First-principles data

Calculations on an O vacancy (charge +1; the missing O was bonded to 2 Ga and 1 Zn; nearest metals Ga at 1.9 Å, Zn at 2.3 Å, Ga at 2.4 Å, Ga at 2.9 Å and Ga at 3.3 Å) in gallium zinc oxide (amorphous, 2 Ga per 1 Zn) with LAK on r2SCAN geometries (remark: not checked against measurements; a learned potential made the glass; this form is never the stable one in HSE06) yield a standard deviation of the whole ESR pattern from In, Ga and H hyperfine splittings of 107.7 mT, a standard deviation of the whole ESR pattern from In, Ga and H hyperfine splittings (without the nucleus that adds most) of 2.4 mT and a participation ratio of the spin (as a share of a cell of about 170 atoms) of 0.029.

Calculations on OH on the fluorinated rutile TiO₂(110) surface carrying 5.2 terminal and 5.2 bridging F atoms per nm² (coverage 0.87 per nm², intact) with HSE06-D3//r2SCAN+rVV10 (remark: not checked against measurements; the program warned about an electronic state; a self-trapped state could be lower; the gap nearly closes, so it's sensitive to the cell and method; depends on the slab's thickness; the surface is metastable, as it has a lower form; a bond of the surface opens) yield an adsorption energy (negative if bound) of -0.33 eV.

Calculations on the reaction O-H* + Hf(NMe2)4 → O-Hf(NMe2)3* + HNMe2 (Hf(NMe2)4 = tetrakis(dimethylamido)hafnium) at a full inhibitor layer of methoxytrimethylsilane (bound by SiMe3(OMe) + H* → SiC3H9* + CH4O; 2.5 per nm²) on amorphous HfO2 with 6.7 OH per nm² (1.19 nm² cell) with r2SCAN+rVV10 (remark: a surface atom is drawn up, over an unknown barrier; one patch of a glass that a learned potential made) yield a reacting H-N distance at the transition state of 1.51 Å, a reacting Hf-O distance at the transition state of 2.25 Å, a reacting O-H distance at the transition state of 1.09 Å and a reacting Hf-N distance at the transition state of 2.23 Å.

Calculations on interstitial C next to interstitial N in 4H-SiC in P63mc (4H polytype, charge -1, on the C site with 4 Si at 1.89 Å) with DFT (r2SCAN) yield a Bader charge of C (one atom 1.0 Å from the defect's centre) of -0.96 e, a Bader charge of C (one atom 1.1 Å from the defect's centre) of -1.29 e, a Bader charge of Si (one atom 1.3 Å from the defect's centre) of 2.86 e, a Bader charge of Si (one atom 2.3 Å from the defect's centre) of 2.75 e, a Bader charge of Si (one atom 2.5 Å from the defect's centre) of 2.74 e and a Bader charge of C (one atom 2.5 Å from the defect's centre) of -2.07 e.

With DFT (r2SCAN), we obtain for substitutional scandium on the zirconium site in monoclinic ZrO₂ in P2₁/c, no. 14 (remark: this charge state isn't settled) a Bader charge of the Sc atom (defect charge +2) of 2.10 e, a Bader charge of the Sc atom (defect charge +1) of 2.12 e and a Bader charge of the Sc atom (defect charge -1) of 2.12 e.

Calculations on Cu(dmap)2 adsorbed on Al-terminated θ-CuAl2(001) precovered with 1.1 dmap per nm² (1.83 nm² cell, dmap: 1-dimethylamino-2-propoxide) with RPBE//rev-vdW-DF2 (remark: the same calculation in rev-vdW-DF2 missed its lab check on clean surfaces; the surface itself rearranges) yield an adsorption energy (negative if bound) of -1.72 eV and a change in adsorption energy from the clean surface (positive if weaker) of 0.96 eV.

Calculations on the gas-phase ion-pair formation e⁻ + SiF(NMe2)2 → SiF(NMe2)⁺ + NMe2⁻ + e⁻ with PBE0-D3(BJ)//ωB97X-D3(BJ) (remark: not checked against measurements) yield a thermochemical threshold energy at 0 K of 10.28 eV.

With HSE06 ΔSCF on r2SCAN geometries, we obtain for an In atom (with a share of the trapped electrons; neighbours O at 2.10, 2.19, 2.20 and 2.24 Å; nearest metal In at 2.99 Å; 2.86 Å from the defect) at interstitial H (charge -1; as a hydroxyl; nearest metals Ga at 2.3 Å, Zn at 2.5 Å, In at 2.7 Å, In at 2.8 Å and Zn at 2.8 Å) in amorphous mixed oxide of indium, gallium and zinc in the atomic proportions 2:1:1 (remark: not checked against measurements; a learned potential made the glass; it may ionize in a larger cell; metals trap two of the electrons, and in HSE06 such forms are almost never as stable as charge +1; includes a lasting rearrangement of the glass; without the cell's charged background, about 0.2 eV higher per unit of positive charge) a core-level In 3d binding-energy shift (relative to its element's mean in the defect-free film) of -0.48 eV.

Calculations on polar orthorhombic (Pca21) ZrO2 with Al on 3.12% of the cation sites, Ga on 3.12% of the cation sites and compensating vacancies on 1.56% of the O sites (stress-free, one quasi-random Zr30AlGaO63 cell, lowest unconstrained path found for polarization reversal in 32 formula units) with r2SCAN+rVV10 (remark: not checked against measurements) yield a switching barrier of 24.8 meV per formula unit.

With hybrid DFT (HSE06), we obtain for substitutional nitrogen on the oxygen site in monoclinic InGaZnO₄ in P2/m, no. 10 (with its cations ordered, on the O site with 2 Ga + 2 Zn neighbours at a mean 1.99 Å, net spin 2 μB at charge +3 and 1 μB at charge +2) (remark: one charge is never the lowest (negative U); the spin is unsure; an unsure charge correction) a mass-weighted displacement ΔQ between the charge states (+3/+2) of 5.19 amu^½ Å and a largest displacement of an atom between the charge states (+3/+2) of 0.41 Å.

With ωB97M-V with measured sublimation enthalpies and rev-vdW-DF2's formation energy of the solid, we obtain for the reaction Al(CH3CH(CH2)CH3)3(g) + Co(acac)2(g) → CoAl(s) + 3 CH3C(CH2)CH3(g) + 2 CH3CCH(g) + 4 CO(g) + 9/2 H2(g) (acac: acetylacetonate) (remark: this method missed its lab check) a reaction enthalpy at 298 K of 8.26 eV.

With ωB97X-D3(BJ), we obtain for gaseous InMe2(NSi2H6)⁻ (doublet, anion of: (disilylamido)dimethylindium) a In-C distance (center to ligand) of 2.213 Å, a In-N distance of 2.206 Å, a C-In-C angle of 113 degrees and a C-In-N angle of 102 degrees.

Calculations on the reaction SiH3Cl(g) → SiH2Cl* + H* (dissociative adsorption) at the two atoms of one dimer (bare Ge and bare Ge) on 2×1-reconstructed clean Si(001) (2.36 nm² cell) with r2SCAN+rVV10 yield a length of the new Si-Ge bond in the product of 2.37 Å and a length of the new H-Ge bond in the product of 1.54 Å.

With r2SCAN+rVV10, we obtain for an inhibitor layer of butanoic acid (bound by nPrCOOH → C4H7O2* + ½ H2) on bare Ru(0001) (1.57 nm² cell) (remark: this method missed its lab check on layers' densities and losses) a reaction energy per added molecule (from 0 to 0.6 per nm²) of -1.70 eV, a reaction energy per added molecule (from 0.6 to 1.3 per nm²) of -1.83 eV, a reaction energy per added molecule (from 1.3 to 1.9 per nm²) of -1.76 eV, a reaction energy per added molecule (from 1.9 to 2.5 per nm²) of -1.92 eV, a reaction energy per added molecule (from 2.5 to 3.8 per nm²) of -1.74 eV and a reaction energy per added molecule (from 3.8 to 4.4 per nm²) of -1.90 eV.

With HSE06 on r2SCAN+rVV10 geometries, we obtain for P42/nmc tetragonal ZrO₂ containing 25% cerium on the metal sites (stress-free, one quasi-random Zr24Ce8O64 cell) (remark: not checked against measurements) a computed band gap (counting any defect levels) of 4.0 eV.

Calculations on Sn on Si's site next to interstitial Si in diamond cubic Si in Fd-3m (net spin 0 μB at charge +2 and 1 μB at charge +1) with HISS (remark: one charge is never the lowest (negative U); the carrier changes its orbital on the way; such barriers missed their lab check, and real ones can be far lower) yield a Marcus capture barrier (hole capture at charge +1) of 0.35 eV.

With HSE06 on r2SCAN+rVV10 geometries, we obtain for polar orthorhombic (Pca21) Hf0.5Zr0.5O2 with Lu on 6.25% of the cation sites and Ta on 6.25% of the cation sites (stress-free, one quasi-random Hf14Zr14Lu2Ta2O64 cell, uniform polarization reversal through the tetragonal structure) a computed band gap (at the transition state) of 5.5 eV.

Calculations on an O-vacancy defect with NH added, near the a-HfO₂/a-InGaZn₄O₇ heterointerface (0.2 Å into the amorphous HfO2 from interface 1) with hybrid DFT (HSE06) (remark: one site in one model) yield a net spin moment (charge state 0) of 0.00 μB.

Calculations on c-[CH(SiI₃)CHCHCHCH] adsorbed on NbSi₂(10-12) with Si termination with RPBE//rev-vdW-DF2 (remark: the same calculation in rev-vdW-DF2 missed its lab check) yield an adsorption energy (negative if bound) of 0.32 eV and a formation energy (against HI(g), SiH4(g), CH4(g) and H2(g)) of 5.19 eV.

Calculations on Mg on Si's site next to interstitial H in alpha-quartz SiO2 in P3221 (charge 0, spin 1/2, about C1 symmetry, nucleus: O with 1 Si at 1.61 Å and 1 Mg at 1.89 Å, with the most spin) with hybrid DFT (HSE06) yield a net p spin on the atom (in its PAW sphere) of 0.401 electrons.

With ωB97M-V//ωB97X-D3(BJ), we obtain for the gas-phase dissociation ScCl3(OMe2) → ScCl3 + Me2O (remark: not checked against measurements) a bond dissociation energy at 0 K of 1.50 eV.

Calculations on CCH₂CH₂CHCCH₂CHC on the (211) surface of iridium with rev-vdW-DF2 yield a shortest bond from adsorbate C to surface Ir of 2.00 Å and a longest C-C bond length within the adsorbate of 1.54 Å.

With detailed balance with unit sticking on RPBE//rev-vdW-DF2, we obtain for CH₃NHCHCH₂ on the (111) surface of rhodium (remark: the same calculation in rev-vdW-DF2 missed its lab check on binding energies) a log10 of the desorption rate constant in s⁻¹ (200 °C) of 11.5, a log10 of the desorption rate constant in s⁻¹ (300 °C) of 12.7 and a log10 of the desorption rate constant in s⁻¹ (400 °C) of 13.5.

Calculations on the CN adlayer on Mo/Si-terminated t-MoSi₂(110) (1.25 nm² cell) with r2SCAN+rVV10//rev-vdW-DF2 (remark: not checked against measurements; at best metastable in rev-vdW-DF2; a forced packing, past saturation) yield a mean formation energy per adsorbate (16.8 per nm², against CH4(g), NH3(g) and H2(g)) of 4.81 eV.

With detailed balance with unit sticking on rev-vdW-DF2, we obtain for Al(acac)(N(CH₃)₂)2 on the mixed Al/Rh termination of RhAl(110) (acac: acetylacetonate) (remark: this method missed its lab check on binding energies) a log10 of the desorption rate constant in s⁻¹ (200 °C) of -1.7, a log10 of the desorption rate constant in s⁻¹ (300 °C) of 2.6 and a log10 of the desorption rate constant in s⁻¹ (400 °C) of 5.5.

Calculations on an In atom (bonded to 6 O; 3.49 Å from the defect) at an O vacancy holding two H (charge 0; as two H on metals; the missing O was bonded to 4 In; nearest metals In at 2.0 Å, In at 2.2 Å, In at 2.3 Å, In at 2.6 Å and In at 3.7 Å) in amorphous In₂O₃ with DFT (r2SCAN) (remark: not checked against measurements; a learned potential made the glass; with the core hole its sign may differ) yield an initial-state In 1s binding-energy shift (relative to its element's mean in the defect-free film) of -0.13 eV and an initial-state In 1s binding-energy shift (relative to the same atom without the defect) of 0.04 eV.

Calculations on substitutional fluorine on the oxygen site in theta-Al₂O₃ in C2/m, no. 12 (charge 0, spin 1/2, on the O site with 3 Al at a mean 1.79 Å, about Cs symmetry, nucleus: F with 3 Al at 1.81 to 1.98 Å, part of the defect, 1.97 Å from the atom with the most spin) with DD-PBE0 on HSE06 geometries (remark: this charge is never the stable one) yield an isotropic ¹⁹F hyperfine coupling a of 1736 MHz, an axial ¹⁹F hyperfine coupling b (A∥ = a + 2b) of 116 MHz and a net spin on the atom (in its Voronoi cell) of 0.110 electrons.

With DFT (LDA), we obtain for (La, Al) co-doped Ruddlesden-Popper Sr₃Ti₂O₇ (2 La on Sr sites and 2 Al on Ti sites per 2 formula units) (lowest arrangement found, stress-free, space group Cmcm, the ideal Ruddlesden-Popper cell's axes a ≤ b, single domain at 0 K and fixed strain) (remark: the same calculation in r2SCAN+rVV10 missed its lab check) a permittivity between fields of ±1 MV/cm (along b) of 31.8, a polarization induced by 1 MV/cm (along b) of 2.72 μC/cm² and an energy density stored at 1 MV/cm (along b) of 1.37 J/cm³.

Calculations on orthorhombic YSi in Cmcm, no. 63 (0.2 at.% excess Si) with r2SCAN + transition-state theory with r2SCAN vibrations (remark: this method missed its lab check on diffusion in compounds; a lower path may exist) yield a Arrhenius activation energy at 300 °C of the net-transport (not tracer) diffusivity of Y (along a) of 2.00 eV, a log10 of the net-transport (not tracer) diffusivity of Y in cm²/s at 100 °C (along a) of -32.6, a log10 of the net-transport (not tracer) diffusivity of Y in cm²/s at 300 °C (along a) of -23.1, a log10 of the net-transport (not tracer) diffusivity of Y in cm²/s at 400 °C (along a) of -20.5, a prefactor of the net-transport (not tracer) diffusivity of Y (along a) of 3e-06 cm²/s and an activation volume of the net-transport (not tracer) diffusivity of Y (along a) of 1.14 atomic volumes.

Calculations on the reaction HfCpCl3 → C5H4Cl3Hf* + H* (by C-H scission; HfCpCl3 = trichloro(cyclopentadienyl)hafnium) at a full inhibitor layer of acetic acid (bound by AcOH → C2H3O2* + ½ H2; 7.4 per nm²) on W (110), bare (1.48 nm² cell, gas at 10 Pa) with transition-state theory on optB88-vdW//r2SCAN+rVV10 (remark: not checked against measurements; from a constrained structure, not a true saddle; the final products' energy is unknown; the inhibitors move aside, over an unknown barrier; with estimated vibrations) yield a log10 of the net rate per site in s⁻¹, ignoring competing reactions (150 °C) of -60.5, a log10 of the net rate per site in s⁻¹, ignoring competing reactions (250 °C) of -49.3 and a log10 of the net rate per site in s⁻¹, ignoring competing reactions (350 °C) of -41.6.

Calculations on one titanium atom on a free-standing graphene sheet with a single carbon vacancy with RPBE on r2SCAN+rVV10 geometries (remark: the same calculation in r2SCAN+rVV10 missed its lab check) yield a binding energy (at its deepest site, against the free atom, positive if bound) of 7.33 eV, an energy relative to the free atom (at the transition state for passing through) of -3.72 eV, an energy relative to an adatom on the pristine sheet (at its deepest site) of -6.20 eV and an energy relative to an adatom on the pristine sheet (at the transition state for passing through) of -2.59 eV.

Calculations on a self-standing CeO₂(110) film of 8 cationic layers derived from the bulk Fm-3m fluorite structure (with 6 H2O taken up on each face per 42 Å² cell) with r2SCAN+rVV10 (remark: not checked against measurements) yield a surface stress along the cell's 5.43 Å edge (positive if tensile) of 0.12 N/m, a surface stress perpendicular to the cell's 5.43 Å edge (positive if tensile) of -0.22 N/m and a magnitude of the shear surface stress along the cell's 5.43 Å edge of 0.00 N/m.